Computed values

ordered Sr0.5Ca0.5NiO2 [No. 139], (103) face by DFT-r2SCAN → specific surface energy 1.0 J m-2
Ti3Co8ZnSi4 [No. 221], (110) face by DFT-r2SCAN → specific surface energy 2.3 J m-2
MnFe2O4 [Pm], (001) surface by r²SCAN+U → specific surface energy 1.2 J m-2
CoNi6Ga [P4/mmm], (112) surface by DFT-r2SCAN → specific surface energy 2.2 J m-2
DyMo2Fe10 [Immm], (001) surface by DFT-r2SCAN → specific surface energy 2.5 J m-2
LuFe4As2 [No. 136], (110) face by DFT-r2SCAN → specific surface energy 1.4 J m-2
Na2Sn2Se3 [Cc], (20-1) surface by r²SCAN+rVV10 → specific surface energy 0.3 J m-2
PdHfF6 [R-3], (01-12) surface by DFT-r2SCAN → specific surface energy 0.4 J m-2
delafossite EuCuO2, (01-12) face by DFT-r2SCAN → specific surface energy 0.6 J m-2
Cs8Pb3Sn2S4 [No. 1], (100) face by r²SCAN+rVV10 (remark: may be polar) → specific surface energy 0.3 J m-2
ZnAl2S4 [No. 227], (100) face by DFT-r2SCAN (remark: may be polar) → specific surface energy 0.9 J m-2
CeMnFeB6 [C2/m], (11-1) surface by DFT-r2SCAN → specific surface energy 2.1 J m-2
MoAgSbS [No. 186], (10-10) face by r²SCAN+rVV10 → specific surface energy 1.1 J m-2
AuZn [No. 157], (21-30) face by DFT-r2SCAN → specific surface energy 0.9 J m-2
Al7Te10 [No. 155], (12-32) face by r²SCAN+rVV10 (remark: perhaps lowered by a distortion) → specific surface energy 0.5 J m-2
Zr2Nb3Fe7 [No. 164], (10-11) face by DFT-PBEsol → specific surface energy 2.8 J m-2
V2Fe4ZnSi [No. 123], (312) face by DFT-r2SCAN → specific surface energy 2.5 J m-2
LiAgSn2F10·2H2O [P1], (001) surface by DFT-r2SCAN (remark: perhaps lowered by a distortion) → specific surface energy 0.4 J m-2
Ag2MgSnSe4 [No. 121], (001) face by r²SCAN+rVV10 (remark: may be polar) → specific surface energy 1.0 J m-2
Nb5V2N8 [No. 63], (111) face by DFT-r2SCAN → specific surface energy 2.1 J m-2
Ba6Ni3Sc2IrO18 [No. 166], (10-11) face by r²SCAN+U (remark: may be polar) → specific surface energy 1.1 J m-2
Co5Ga8 [No. 123], (211) face by DFT-r2SCAN → specific surface energy 1.5 J m-2
LiBeSc5V2N8 [No. 10], (001) face by DFT-r2SCAN → specific surface energy 0.8 J m-2
LaOsO4 [No. 36], (010) face by DFT-r2SCAN → specific surface energy 0.7 J m-2